Simulation summary

Zr₂Ga/BAs(001) Schottky contact
functional: r²SCAN
interfacial energy per unit area (γ_int): 0.25 J/m^2

a-Ca₀.₆Sr₀.₄O/GaN
functional: dielectric-dependent PBE0
remark: a learned potential made the glass
calculated Eg of the dielectric: 4.547 eV

La₁₀Si₈O₃(10-10) (P6/mmm)/ZnV₂O₆(10-1) (C2/m)
functional: r²SCAN+rVV10 with HSE06 band edges
remark: this method failed a lab check: a barrier's change between two metals on one substrate
φBn: 0.39 eV
φBp: 3.20 eV

crystalline Hf₃TaC₄–a-HfO₂ interface, with 7 O/nm² at the interface
functional: r²SCAN
remark: a learned potential made the glass; this method failed its lab check
effective work function (EWF): 3.528 eV

Y₃Au₂/InAlAs₂(001) Schottky contact
functional: r²SCAN
interfacial energy per unit area (γ_int): -0.93 J/m^2

Al₃In–a-SiO₂ interface
functional: r²SCAN
remark: a learned potential made the glass
effective work function (EWF): 4.027 eV
vacuum WF of the gate electrode with the dielectric removed: 4.072 eV
W_sep (unrelaxed): 0.496 J/m^2

Pmmn Cu3Al(100) on Pnma MgB4(100)
functional: r²SCAN+rVV10
minimum interfacial distance: 2.14 Å
interfacial dipole shift: 1.33 eV

CoSi₂/Si(001) contact with the sevenfold interface structure and As dopant atoms on interfacial Si sites, 1.69×10¹⁴/cm²
functional: HSE
remark: the contact is strongly strained; the reference site may not be converged; an idealized interface; the same calculation in r2SCAN failed its lab check
segregation energy from bulk Si: -0.68 eV
segregation energy E_seg from the CoSi₂ interior: -0.66 eV
partition energy in CoSi₂ relative to Si: -0.02 eV

VNi₂Ga/Si(100) Schottky contact
functional: r²SCAN
interfacial energy per unit area (γ_int): 0.13 J/m^2

Ga(111) (Cmce) on top of Ta₂GaC(0001) (P6₃/mmc)
functional: r²SCAN+rVV10
ideal work of separation (W_sep): 3.63 J/m^2
minimum interfacial distance: 2.66 Å
Φ(Ga) − Φ(Ta₂GaC): -0.58 eV

1L-HfS₂ on a Pt(100) electrode
functional: r²SCAN+rVV10 with HSE06 band edges
remark: the sheet didn't stay whole; this method failed a lab check: a barrier's change between two contacts, against spectra
φBn: 0.726 eV
φBp: 1.327 eV

amorphous Zr1O1.45N0.36 on Si
functional: r²SCAN
remark: a learned potential made the glass; this method failed its lab check
gate dielectric density: 5.311 g/cm3
optical permittivity of the dielectric: 5.245

Ti2AlC on Ge(111)
functional: r²SCAN with HSE06 band edges
remark: this method failed its lab check
φBn: 0.34 eV
φBp: 0.31 eV

Bi₂O₃(010)/Ru(0001) interface
functional: r²SCAN+rVV10
remark: this method failed a lab check: a work of adhesion's change between two substrates
separation work: 1.14 J/m^2
work of adhesion (capped at twice the metal surface energy): 1.14 J/m^2
equilibrium wetting angle θeq: 130 deg

WN(10-10) (P-6m2) on top of GeF₂(011) (P2₁2₁2₁)
functional: r²SCAN+rVV10
minimum interfacial distance: 2.78 Å
interfacial dipole shift: -0.20 eV

Si₀.₅Ge₀.₅/Si(111) interface containing F interstitials, 1.95×10¹⁴/cm²
functional: HSE
remark: the alloy is an ordered stand-in
energy change on moving from the main interface site to an interstitial site in the bulk of silicon: 0.03 eV
energy of an interstitial at the interface relative to the main interface site: 0.00 eV
interstitial site energy in the bulk-like region of Si₀.₅Ge₀.₅, referenced to the main interfacial site: 0.01 eV

Cu(111) (Fm-3m)/Y₂SiO₅(20-1) (C2/c)
functional: r²SCAN+rVV10 with HSE06 band edges
remark: this method failed a lab check: a barrier's change between two metals on one substrate
φBn: 2.58 eV
φBp: 3.98 eV

TaN(10-10) (P-6m2) on top of ZnSnSb₂(100) (I-42d)
functional: r²SCAN+rVV10
remark: this method failed a lab check: work of separation
ideal work of separation (W_sep): 0.28 J/m^2

Al_Si at the TiN(001)/Si(001) interface, 1.35×10¹⁴/cm²
functional: r²SCAN
remark: an idealized interface; this method failed its lab check
electron barrier height: 0.68 eV
hole barrier height: 0.10 eV

SiC₂N₄(110) (Pn-3m) with a CuCl(110) (F-43m) overlayer
functional: r²SCAN+rVV10 with HSE06 band edges
Ev(CuCl) - Ev(SiC₂N₄): 1.45 eV
Ec(CuCl) - Ec(SiC₂N₄): -1.75 eV

Be₃Co–a-ZrO₂ interface
functional: r²SCAN
remark: a learned potential made the glass; this method failed a lab check: effective work function on HfO₂
effective work function (EWF): 3.732 eV

Ba(110) on KBr(001) (rock salt structure)
functional: r²SCAN+rVV10
remark: this method failed a lab check: a work of adhesion's change between two substrates
separation work: 0.24 J/m^2
work of adhesion (capped at twice the metal surface energy): 0.24 J/m^2
equilibrium wetting angle θeq: 113 deg

Pmmn TaNi3(010) on Fm-3m PbPo(111)
functional: r²SCAN+rVV10
minimum interfacial distance: 2.59 Å
interfacial dipole shift: 1.35 eV

InSb(110) (F-43m) with a HgCdTe₂(100) (P-4m2) [zincblende (110)] overlayer, lattice match 2
functional: r²SCAN+rVV10
remark: not checked against measurements
Ev(HgCdTe₂) - Ev(InSb): -0.38 eV
Ec(HgCdTe₂) - Ec(InSb): -0.22 eV

I-42d CuAlSe2(110) on F-43m AlP(110)
functional: HSE
remark: this method missed its lab check
Ec(CuAlSe₂) - Ec(AlP): 0.37 eV

monolayer HfS2 on Ti2CCl2
functional: r²SCAN+rVV10 with HSE06 band edges
remark: this method failed a lab check: a barrier's change between two contacts, against spectra
φBn: 0.253 eV
φBp: 1.80 eV

PtSi(101) (Pnma) on top of HfSiO₄(101) (I4₁/amd)
functional: r²SCAN+rVV10
remark: this method failed a lab check: work of separation
ideal work of separation (W_sep): 1.18 J/m^2

Ag₂F(01-11) (P-3m1) on top of MgF₂(110) (P4₂/mnm)
functional: r²SCAN+rVV10
minimum interfacial distance: 1.98 Å
interfacial dipole shift: -1.45 eV

ZnO/MgₓZn₁₋ₓO (x = 0.375) heterojunction (substrate: Al₀.₂₅Ga₀.₇₅N(0001))
functional: HSE06+SOC
Ec(Mg₀.₃₇₅Zn₀.₆₂₅O) - Ec(ZnO): 0.514 eV
calculated Eg(ZnO): 2.451 eV
calculated Eg(Mg₀.₃₇₅Zn₀.₆₂₅O): 3.324 eV

Ga on AlAs(001)
functional: r²SCAN with HSE06 band edges
remark: this method failed a lab check: a barrier's change between two contacts on one III–V crystal; this method failed a lab check: a barrier's change between two nitrides or other such compounds on Si or Ge
φBn: 0.99 eV
φBp: 1.01 eV

amorphous Ta0.7Si0.3O1.43N0.61 on InAlAs2
functional: r²SCAN with hybrid band edges
remark: a learned potential made the glass; this method failed its lab check
Ec(Ta₀.₇Si₀.₃O₁.₄₃N₀.₆₁) - Ec(InAlAs₂): 0.884 eV
Ev(InAlAs₂) - Ev(Ta₀.₇Si₀.₃O₁.₄₃N₀.₆₁): 2.088 eV

ErGa2 on AlGaAs2(001)
functional: r²SCAN with HSE06 band edges
remark: this method failed its lab check; 4f levels left out
φBn: 0.70 eV
φBp: 1.04 eV